Within r2SCAN+rVV10+SOC, Sc10Ge3Te3 [P-62m] is found to have a density of states within about 0.4 eV of the Fermi level of 0.737 states/eV per atom.

Within DFT (r2SCAN), Si substituting for Ga (Si(Ga)) in In₃GaP₂Sb₂ [R3m] (1/4 substitution) is found to have a density of states within about 0.4 eV of the Fermi level of 0.145 states/eV per atom.

Ca₃Au₂AgIn₃ [P31m] was studied in DFT (r2SCAN), where its density of states within about 0.4 eV of the Fermi level equals 0.485 states/eV per atom.

Within hybrid DFT (HSE06), a neutral Sc antisite on the Zn site (Sc(Zn)) (next to 8 Sc, 3 Si and 3 Zn) in Sc₄Zn₃Si [R3̄m] (32-atom supercell) is found to have a density of states within about 0.4 eV of the Fermi level of 0.604 states/eV per atom.

Within optB88-vdW, Mo substituting for Co in Co2AlSi2 [P-3m1] (16.7% Mo) is found to have a density of states within about 0.4 eV of the Fermi level of 0.520 states/eV per atom.

Bi substituting for P in Ca5SbP2 [Fmmm] (1 in 8) was studied in DFT-PBEsol, where its density of states within about 0.4 eV of the Fermi level equals 0.293 states/eV per atom.

A neutral Pd antisite on the Pt site (Pd(Pt)) in Ca₂PtPd₃Al₄ [P4̄m2] (40-atom supercell) was studied in r2SCAN+rVV10, where its density of states within about 0.4 eV of the Fermi level equals 0.453 states/eV per atom.

Within hybrid DFT (HSE06), Hf₄Zr₂MnZn₅ [Cm] is found to have a density of states within about 0.4 eV of the Fermi level of 0.355 states/eV per atom.

The neutral W vacancy (V(W)) (next to 6 Se) in Ta₂W₂SSe₇ [P3m1] (48-atom supercell) was studied in optB88-vdW, where its density of states within about 0.4 eV of the Fermi level equals 0.512 states/eV per atom.

Within optB88-vdW, Ta substituting for Cr (Ta(Cr)) in FrCrN₂ [Fd3̄m] (1/8 substitution) is found to have a density of states within about 0.4 eV of the Fermi level of 0.429 states/eV per atom.

Neutral interstitial O (Oᵢ) in Au₂CuIn₂Sn [R3m] (24-atom supercell) was studied in HISS, where its density of states within about 0.4 eV of the Fermi level equals 0.284 states/eV per atom.

Within DFT (LDA), NbAg₃ [Fm3̄m] is found to have a density of states within about 0.4 eV of the Fermi level of 0.484 states/eV per atom, a shear modulus (Hill average) of 46.89 GPa, a Young's modulus (Hill average) of 129.1 GPa, an energy of mixing from Nb and Ag in the Im-3m structure of 277.7 meV/atom and a Poisson's ratio (Hill average) of 0.377.

Within HSEsol, a neutral Ga antisite on the Zn site (Ga(Zn)) (4-fold site) in Ba₂PdZn₃Ga₄ [P4̄m2] (30-atom supercell) is found to have a density of states within about 0.4 eV of the Fermi level of 0.388 states/eV per atom.

Se substituting for S (Se(S)) in rock-salt YS (6.25% Se doping) was studied in HLE17, where its density of states within about 0.4 eV of the Fermi level equals 0.498 states/eV per atom.

Within r2SCAN+SOC, Ru substituting for Ge (Ru(Ge)) in Ti₅Ge₃ [P6₃/mcm] (1/12 substitution) is found to have a density of states within about 0.4 eV of the Fermi level of 0.767 states/eV per atom.

The neutral Hf vacancy (V(Hf)) (site 1 of 3) in Hf₃Ti₂Se₉Te [P3m1] (45-atom supercell) was studied in HSE06+D3(BJ), where its density of states within about 0.4 eV of the Fermi level equals 0.224 states/eV per atom.

Within r2SCAN+SOC, 1T'-TaTe₂ [C2/m] is found to have a density of states within about 0.4 eV of the Fermi level of 0.379 states/eV per atom.

Within DFT (LDA), Co substituting for Si (site 3 of 3) in Si4GeSn3 [Pmm2] (1 in 16) is found to have a density of states within about 0.4 eV of the Fermi level of 0.202 states/eV per atom.

YNpH₄ [P4/mmm] was studied in vdW-DF2, where its density of states within about 0.4 eV of the Fermi level equals 0.638 states/eV per atom, its spin polarisation near the Fermi level equals 53.28 %, its largest spin moment on one atom equals 3.822 μB and its energy of mixing from NpH2 and YH2 in the Fm-3m structure equals -4.898 meV/atom.

The neutral Sc vacancy (V(Sc)) (site 2 of 2) in Sc₆ZnSe₅ [C2/m] (36-atom supercell) was studied in hybrid DFT (HSE06), where its density of states within about 0.4 eV of the Fermi level equals 0.298 states/eV per atom.

Within DFT-PBEsol, Hg substituting for In (Hg(In)) in SrScPt₂In [I4̄m2] (1/5 substitution) is found to have a density of states within about 0.4 eV of the Fermi level of 0.640 states/eV per atom.

Al substituting for Zn in MgSc2Zn [P4mm] (1 in 8) was studied in OFR2, where its density of states within about 0.4 eV of the Fermi level equals 0.924 states/eV per atom.

Within DFT-PBEsol, Au₃In₃Sb [R3̄] is found to have a density of states within about 0.4 eV of the Fermi level of 0.378 states/eV per atom, an elastic constant C11 of 79.61 GPa, an elastic constant C12 of 75.07 GPa, an elastic constant C13 of 50.61 GPa, an elastic constant C33 of 68.31 GPa and an elastic constant C44 of 7.97 GPa.

Within rVV10, TaSe₂ [C2/m] is found to have a density of states within about 0.4 eV of the Fermi level of 0.433 states/eV per atom, a shear modulus (Hill average) of 27.10 GPa, a Young's modulus (Hill average) of 67.46 GPa and a Poisson's ratio (Hill average) of 0.245.

Within rev-vdW-DF2, neutral interstitial Sb (Sbᵢ) in Sb₈Te₃ [C2/m] (33-atom supercell) is found to have a density of states within about 0.4 eV of the Fermi level of 0.308 states/eV per atom.

Y substituting for La in LaTa2N4 [Cmcm] (1 in 6) was studied in DFT (r2SCAN), where its density of states within about 0.4 eV of the Fermi level equals 0.163 states/eV per atom.

Within DFT (r2SCAN), a neutral Au antisite on the Sc site (Au(Sc)) in ScPtAu [I4mm] (27-atom supercell) is found to have a density of states within about 0.4 eV of the Fermi level of 0.426 states/eV per atom.

Within r2SCAN+D3(BJ)-ATM, neutral interstitial Sc (Scᵢ) in CaSc₂In₉ [P4/mmm] (24-atom supercell) is found to have a density of states within about 0.4 eV of the Fermi level of 0.445 states/eV per atom.

CrPtPdNi [F222] was studied in DFT-PBEsol, where its density of states within about 0.4 eV of the Fermi level equals 1.072 states/eV per atom and its largest spin moment on one atom equals 2.334 μB.

Ba₃Pd₇Ag₂ [C2/m] was studied in r2SCAN+SOC, where its density of states within about 0.4 eV of the Fermi level equals 0.267 states/eV per atom.

HfCu3 [Pmmn] was studied in DFT-PBEsol, where its density of states within about 0.4 eV of the Fermi level equals 0.459 states/eV per atom.

Within DFT (r2SCAN), a neutral Zn-on-Sn antisite (site 2 of 3) in Sr2CaZn3Sn4 [P-4m2] (30-atom cell) is found to have a density of states within about 0.4 eV of the Fermi level of 0.291 states/eV per atom.